* amorphous titanium tellurium oxide (Te/(Ti+Te) = 0.43): r2SCAN+rVV10 (remark: a learned potential made the glass; this method failed its lab check; its conductivities tend to be low) Allen–Feldman κ at 600 K 0.889 W/mK
* amorphous Hf67Si18Bi15 oxide: r2SCAN+rVV10 (remark: a learned potential made the glass; this method failed its lab check; its conductivities tend to be low) Allen–Feldman κ at 600 K 0.781 W/mK
* amorphous TaBaGeSiOx (Ta:Ba:Ge:Si = 55:19:15:11): r2SCAN+rVV10 (remark: a learned potential made the glass; this method failed its lab check; its conductivities tend to be low) Allen–Feldman κ at 100 K 0.302 W/mK, Allen–Feldman κ at 150 K 0.388 W/mK, Allen–Feldman κ at 200 K 0.449 W/mK, Allen–Feldman κ at 250 K 0.493 W/mK, Allen–Feldman κ at 400 K 0.572 W/mK, Allen–Feldman κ at 500 K 0.599 W/mK
* amorphous Al-Hf-O-N (cation ratio Al:Hf = 62:38, N/(N+O) = 0.19): r2SCAN+rVV10 (remark: a learned potential made the glass; this method failed its lab check; its conductivities tend to be low) Allen–Feldman κ at 100 K 0.364 W/mK, Allen–Feldman κ at 150 K 0.551 W/mK, Allen–Feldman κ at 200 K 0.703 W/mK, Allen–Feldman κ at 250 K 0.818 W/mK, Allen–Feldman κ at 400 K 1.02 W/mK, Allen–Feldman κ at 500 K 1.08 W/mK
* amorphous Zr76Hf14Ta10 oxide: r2SCAN+rVV10 (remark: a learned potential made the glass; this method failed its lab check; its conductivities tend to be low) Allen–Feldman κ at 100 K 0.454 W/mK, Allen–Feldman κ at 150 K 0.651 W/mK, Allen–Feldman κ at 200 K 0.796 W/mK, Allen–Feldman κ at 250 K 0.898 W/mK, Allen–Feldman κ at 400 K 1.06 W/mK, Allen–Feldman κ at 500 K 1.11 W/mK
* amorphous Ge–Sb–Te (24 at.% Ge, 13 at.% Sb and 63 at.% Te): r2SCAN+rVV10 (remark: a learned potential made the glass; this method failed its lab check; its conductivities tend to be low) Allen–Feldman κ at 100 K 0.144 W/mK, Allen–Feldman κ at 150 K 0.150 W/mK, Allen–Feldman κ at 200 K 0.152 W/mK, Allen–Feldman κ at 250 K 0.153 W/mK, Allen–Feldman κ at 400 K 0.154 W/mK, Allen–Feldman κ at 500 K 0.154 W/mK
* amorphous Y-Sc-Zr-Hf-O-N (cation ratio Y:Sc:Zr:Hf = 63:21:9:7, N/(N+O) = 0.25): r2SCAN+rVV10 (remark: a learned potential made the glass; this method failed its lab check; its conductivities tend to be low) Allen–Feldman κ at 600 K 1.03 W/mK
* amorphous Si-Ca-O-N (cation ratio Si:Ca = 63:37, N/(N+O) = 0.48): r2SCAN+rVV10 (remark: a learned potential made the glass; this method failed its lab check; its conductivities tend to be low) Allen–Feldman κ at 600 K 1.10 W/mK
* amorphous TaLaOx (Ta:La = 57:43): r2SCAN+rVV10 (remark: a learned potential made the glass; this method failed its lab check; its conductivities tend to be low) Allen–Feldman κ at 100 K 0.368 W/mK, Allen–Feldman κ at 150 K 0.481 W/mK, Allen–Feldman κ at 200 K 0.563 W/mK, Allen–Feldman κ at 250 K 0.622 W/mK, Allen–Feldman κ at 400 K 0.719 W/mK, Allen–Feldman κ at 500 K 0.750 W/mK
* amorphous C46Si24H19N11 at 2.777 g/cm³: r2SCAN+rVV10 (remark: a learned potential made the glass; this method failed its lab check; its conductivities tend to be low) Allen–Feldman κ at 100 K 0.460 W/mK, Allen–Feldman κ at 150 K 0.749 W/mK, Allen–Feldman κ at 200 K 0.970 W/mK, Allen–Feldman κ at 250 K 1.13 W/mK, Allen–Feldman κ at 400 K 1.41 W/mK, Allen–Feldman κ at 500 K 1.50 W/mK
* amorphous LaZrTaOx (La:Zr:Ta = 41:30:29): r2SCAN+rVV10 (remark: a learned potential made the glass; this method failed its lab check; its conductivities tend to be low) Allen–Feldman κ at 600 K 0.878 W/mK
* amorphous indium silicon tin oxide (Si/(In+Si+Sn) = 0.06, Sn/(In+Si+Sn) = 0.06): r2SCAN+rVV10 (remark: a learned potential made the glass; this method failed its lab check; its conductivities tend to be low) Allen–Feldman κ at 100 K 0.435 W/mK, Allen–Feldman κ at 150 K 0.567 W/mK, Allen–Feldman κ at 200 K 0.657 W/mK, Allen–Feldman κ at 250 K 0.718 W/mK, Allen–Feldman κ at 400 K 0.809 W/mK, Allen–Feldman κ at 500 K 0.836 W/mK
* amorphous SiO2-Na2O-CaO-MgO-Al2O3 (25 mol% Na2O, 11 mol% CaO, 8 mol% MgO and 1 mol% Al2O3, balance SiO2): r2SCAN+rVV10 (remark: a learned potential made the glass; the cells have voids; this method failed its lab check; its conductivities tend to be low) Allen–Feldman κ at 600 K 0.888 W/mK
* amorphous Si0.877C0.123:H (35 at.% H, 2.213 g/cc): r2SCAN+rVV10 (remark: a learned potential made the glass; the alloy has partly unmixed; this method failed its lab check; its conductivities tend to be low) Allen–Feldman κ at 600 K 0.639 W/mK
* amorphous Sb–Te–S (40 at.% Sb, 24 at.% Te and 36 at.% S): r2SCAN+rVV10 (remark: a learned potential made the glass; this method failed its lab check; its conductivities tend to be low) Allen–Feldman κ at 100 K 0.156 W/mK, Allen–Feldman κ at 150 K 0.168 W/mK, Allen–Feldman κ at 200 K 0.174 W/mK, Allen–Feldman κ at 250 K 0.177 W/mK, Allen–Feldman κ at 400 K 0.180 W/mK, Allen–Feldman κ at 500 K 0.181 W/mK
* amorphous Al-Mg-O-N (cation ratio Al:Mg = 75:25, N/(N+O) = 0.1): r2SCAN+rVV10 (remark: a learned potential made the glass; this method failed its lab check; its conductivities tend to be low) Allen–Feldman κ at 100 K 0.603 W/mK, Allen–Feldman κ at 150 K 0.951 W/mK, Allen–Feldman κ at 200 K 1.21 W/mK, Allen–Feldman κ at 250 K 1.40 W/mK, Allen–Feldman κ at 400 K 1.71 W/mK, Allen–Feldman κ at 500 K 1.81 W/mK
* amorphous ZrTaOx (Zr:Ta = 67:33): r2SCAN+rVV10 (remark: a learned potential made the glass; this method failed its lab check; its conductivities tend to be low) Allen–Feldman κ at 600 K 1.08 W/mK
* amorphous hafnium lanthanum silicon oxide (La/(Hf+La+Si) = 0.14, Si/(Hf+La+Si) = 0.08): r2SCAN+rVV10 (remark: a learned potential made the glass; this method failed its lab check; its conductivities tend to be low) Allen–Feldman κ at 600 K 0.897 W/mK
* amorphous Ga–As–Te (6 at.% Ga, 36 at.% As and 58 at.% Te): r2SCAN+rVV10 (remark: a learned potential made the glass; this method failed its lab check; its conductivities tend to be low) Allen–Feldman κ at 600 K 0.140 W/mK
* amorphous Si57Sr35Al8 oxynitride with 36% N: r2SCAN+rVV10 (remark: a learned potential made the glass; this method failed its lab check; its conductivities tend to be low) Allen–Feldman κ at 100 K 0.357 W/mK, Allen–Feldman κ at 150 K 0.482 W/mK, Allen–Feldman κ at 200 K 0.570 W/mK, Allen–Feldman κ at 250 K 0.634 W/mK, Allen–Feldman κ at 400 K 0.747 W/mK, Allen–Feldman κ at 500 K 0.787 W/mK
* amorphous Si57B43 at 2.171 g/cm³: r2SCAN+rVV10 (remark: a learned potential made the glass; this method failed its lab check; its conductivities tend to be low) Allen–Feldman κ at 600 K 0.784 W/mK
* amorphous hafnium aluminum oxide (Al/(Hf+Al) = 0.2): r2SCAN+rVV10 (remark: a learned potential made the glass; this method failed its lab check; its conductivities tend to be low) Allen–Feldman κ at 600 K 1.02 W/mK
* amorphous Ge–Sb–Se (31 at.% Ge, 16 at.% Sb and 53 at.% Se): r2SCAN+rVV10 (remark: a learned potential made the glass; this method failed its lab check; its conductivities tend to be low) Allen–Feldman κ at 100 K 0.163 W/mK, Allen–Feldman κ at 150 K 0.174 W/mK, Allen–Feldman κ at 200 K 0.178 W/mK, Allen–Feldman κ at 250 K 0.180 W/mK, Allen–Feldman κ at 400 K 0.183 W/mK, Allen–Feldman κ at 500 K 0.183 W/mK
* amorphous Si0.759N0.241:H (21 at.% H, 2.312 g/cc): r2SCAN+rVV10 (remark: a learned potential made the glass; this method failed its lab check; its conductivities tend to be low) Allen–Feldman κ at 100 K 0.364 W/mK, Allen–Feldman κ at 150 K 0.494 W/mK, Allen–Feldman κ at 200 K 0.575 W/mK, Allen–Feldman κ at 250 K 0.627 W/mK, Allen–Feldman κ at 400 K 0.702 W/mK, Allen–Feldman κ at 500 K 0.724 W/mK